Simulation summary

At the PBEsol level, GaN, layered hexagonal, buckling suppressed by constraint, cation-site dopants Zn (4.17%) and Hf (4.17%) (zero external stress, random alloy modelled by one Ga44Zn2Hf2N48 SQS) (remark: not checked against measurements) shows a ΔE relative to wurtzite of 408.3 meV per formula unit.
According to HSE06 on r2SCAN+rVV10 geometries, Sc-doped rocksalt AlN with 16.7% of the cation sites substituted (zero external stress, random alloy modelled by one Al40Sc8N48 SQS) (remark: the same calculation in r2SCAN+rVV10 missed its lab check) has a ΔE relative to wurtzite of 192.3 meV per formula unit.
According to LDA, zb-Al0.83Sc0.17N:La with La on 16.7% of cation sites (zero external stress, random alloy modelled by one Al32Sc8La8N48 SQS) (remark: not checked against measurements) has a ΔE relative to wurtzite of 67.5 meV per formula unit.
According to LDA, zincblende AlN containing substitutional Mg (2.08 at.%, cation basis) and O (2.08 at.%, anion basis) (zero external stress, random alloy modelled by one Al47MgN47O SQS) (remark: not checked against measurements) has a ΔE relative to wurtzite of 46.8 meV per formula unit.
According to r2SCAN, zinc blende GaN co-doped with 12.5% Sr and 12.5% Ti on the cation sites (zero external stress, random alloy modelled by one Ga36Sr6Ti6N48 SQS) (remark: not checked against measurements; sensitive to the k-mesh or electronic state) has a ΔE relative to wurtzite of 24.9 meV per formula unit.
At the r2SCAN+rVV10 level, rock salt Al0.67Sc0.33N with In on 2.08% of the cation sites (stress-free, one quasi-random Al31Sc16InN48 cell) (remark: this method missed its lab check) shows a ΔE relative to wurtzite of 114.5 meV per formula unit.
At the LDA level, zinc blende AlN co-doped with 25% Ca and 25% Ti on the cation sites (zero external stress, random alloy modelled by one Al24Ca12Ti12N48 SQS) (remark: not checked against measurements) shows a ΔE relative to wurtzite of 148.2 meV per formula unit.
According to LDA, zb-AlN:B with B on 16.7% of cation sites (zero external stress, random alloy modelled by one Al40B8N48 SQS) (remark: not checked against measurements) has a ΔE relative to wurtzite of 67.1 meV per formula unit.
According to r2SCAN, zb-AlN:Cr with Cr on 41.7% of cation sites (zero external stress, random alloy modelled by one Al28Cr20N48 SQS) (remark: not checked against measurements; an electronic state is unsure; a structure has almost no gap, so the k-mesh may be too coarse) has a ΔE relative to wurtzite of -6.8 meV per formula unit.
According to r2SCAN+rVV10, Be/O co-doped GaN (4.17% Be on metal sites, 4.17% O on anion sites) constrained to the flat-layered hexagonal geometry (zero external stress, random alloy modelled by one Ga46Be2N46O2 SQS) (remark: not checked against measurements) has a ΔE relative to wurtzite of 465.4 meV per formula unit.
According to r2SCAN, zb-Al0.83Sc0.17N:Y with Y on 8.33% of cation sites (zero external stress, random alloy modelled by one Al36Sc8Y4N48 SQS) (remark: not checked against measurements) has a ΔE relative to wurtzite of 89.4 meV per formula unit.
At the r2SCAN level, Ca/O co-doped Al0.67Sc0.33N (4.17% Ca on metal sites, 4.17% O on anion sites) constrained to the flat-layered hexagonal geometry (zero external stress, random alloy modelled by one Al30Sc16Ca2N46O2 SQS) (remark: not checked against measurements) shows a ΔE relative to wurtzite of 97.3 meV per formula unit.
According to r2SCAN, AlN, layered hexagonal, buckling suppressed by constraint, cation-site dopants Zn (12.5%) and Ti (12.5%) (zero external stress, random alloy modelled by one Al36Zn6Ti6N48 SQS) (remark: not checked against measurements) has a ΔE relative to wurtzite of 165.9 meV per formula unit.
At the r2SCAN level, zb-Al0.67Sc0.33N:In with In on 4.17% of cation sites (zero external stress, random alloy modelled by one Al30Sc16In2N48 SQS) (remark: not checked against measurements) shows a ΔE relative to wurtzite of 98.8 meV per formula unit.
At the LDA level, zb-ZnO:Sr with Sr on 4.17% of cation sites (zero external stress, random alloy modelled by one Zn46Sr2O48 SQS) (remark: not checked against measurements) shows a ΔE relative to wurtzite of 15.8 meV per formula unit.
At the HSE06 on r2SCAN+rVV10 geometries level, h-BN-like GaN with 8.33% Dy substitution on the cation sublattice, layers constrained to be planar (zero external stress, random alloy modelled by one Ga44Dy4N48 SQS) (remark: not checked against measurements) shows a ΔE relative to wurtzite of 421.8 meV per formula unit.
According to r2SCAN, zb-ZnO:Sr with Sr on 25% of cation sites (zero external stress, random alloy modelled by one Zn36Sr12O48 SQS) (remark: not checked against measurements) has a ΔE relative to wurtzite of 48.7 meV per formula unit.
At the r2SCAN+rVV10 level, zb-ZnO:Be with Be on 8.33% of cation sites (zero external stress, random alloy modelled by one Zn44Be4O48 SQS) (remark: not checked against measurements) shows a ΔE relative to wurtzite of 15.5 meV per formula unit.
At the r2SCAN+rVV10 level, h-BN-like AlN with 41.7% Y substitution on the cation sublattice, layers constrained to be planar (zero external stress, random alloy modelled by one Al28Y20N48 SQS) (remark: not checked against measurements) shows a ΔE relative to wurtzite of 157.2 meV per formula unit.
According to PBEsol, Si-substituted GaN in the rocksalt structure (cation-site occupancy: 12.5% Si, 4.17% compensating vacancies) (zero external stress, random alloy modelled by one Ga40Si6N48 SQS) (remark: the same calculation in r2SCAN+rVV10 missed its lab check) has a ΔE relative to wurtzite of 735.5 meV per formula unit.
At the PBEsol level, zinc blende AlN with O on 12.5% of the anion sites and compensating vacancies on 4.17% of the cation sites (stress-free, Al46N42O6 cell) (remark: not checked against measurements) shows a ΔE relative to wurtzite of 48.1 meV per formula unit.
According to r2SCAN, In-doped rocksalt AlN with 8.33% of the cation sites substituted (zero external stress, random alloy modelled by one Al44In4N48 SQS) (remark: the same calculation in r2SCAN+rVV10 missed its lab check) has a ΔE relative to wurtzite of 425.9 meV per formula unit.
According to r2SCAN, sphalerite-structure Ga0.75Sc0.25N substituted with oxygen on 12.5% of the anion sites and compensating metal vacancies on 4.17% of the cation sites (zero external stress, random alloy modelled by one Ga34Sc12N42O6 SQS) (remark: not checked against measurements) has a ΔE relative to wurtzite of 53.6 meV per formula unit.
According to HSE06 on r2SCAN+rVV10 geometries, zb-Al0.67Sc0.33N:Lu with Lu on 8.33% of cation sites (zero external stress, random alloy modelled by one Al28Sc16Lu4N48 SQS) (remark: not checked against measurements) has a ΔE relative to wurtzite of 133.4 meV per formula unit.
At the HSE06 on r2SCAN+rVV10 geometries level, rock salt AlN with Zn on 12.5% of the cation sites and Zr on 12.5% of the cation sites (stress-free, one quasi-random Al36Zn6Zr6N48 cell) (remark: the same calculation in r2SCAN+rVV10 missed its lab check) shows a ΔE relative to wurtzite of 267.6 meV per formula unit.
At the HSE06 on r2SCAN+rVV10 geometries level, zinc blende GaN with Dy on 33.3% of the cation sites (stress-free, one quasi-random Ga32Dy16N48 cell) (remark: not checked against measurements) shows a ΔE relative to wurtzite of 72.0 meV per formula unit.
At the LDA level, h-BN-like Ga0.75Sc0.25N with 25% Al substitution on the cation sublattice, layers constrained to be planar (zero external stress, random alloy modelled by one Ga24Sc12Al12N48 SQS) (remark: not checked against measurements) shows a ΔE relative to wurtzite of 196.8 meV per formula unit.
At the PBEsol level, cubic rocksalt (B1) AlN with magnesium and vanadium substituting 4.17% and 2.08% of the cations, respectively (zero external stress, random alloy modelled by one Al45Mg2VN48 SQS) (remark: the same calculation in r2SCAN+rVV10 missed its lab check) shows a ΔE relative to wurtzite of 181.0 meV per formula unit.
According to HSE06 on r2SCAN+rVV10 geometries, zinc blende GaN with Mg on 12.5% of the cation sites and Ti on 12.5% of the cation sites (stress-free, one quasi-random Ga36Mg6Ti6N48 cell) (remark: not checked against measurements) has a ΔE relative to wurtzite of 7.1 meV per formula unit.
According to r2SCAN+rVV10, zinc blende Al0.75Sc0.25N co-doped with 2.08% Ca and 2.08% Zr on the cation sites (zero external stress, random alloy modelled by one Al34Sc12ZrCaN48 SQS) (remark: not checked against measurements) has a ΔE relative to wurtzite of 116.5 meV per formula unit.
At the r2SCAN+rVV10 level, nonpolar layered hexagonal AlN in which the layers are held flat and scandium substitutes for 41.7% of all cations while occupying only alternate basal layers (σ = 0, Al28Sc20N48 supercell) (remark: not checked against measurements) shows a ΔE relative to wurtzite of 78.5 meV per formula unit.
At the r2SCAN level, zb-GaN:Er with Er on 16.7% of cation sites (zero external stress, random alloy modelled by one Ga40Er8N48 SQS) (remark: not checked against measurements) shows a ΔE relative to wurtzite of 44.3 meV per formula unit.